K3Sb2Cl9 (P-3m1) | r²SCAN + spin-orbit coupling | r2SCAN gap with the coupling 2.08 eV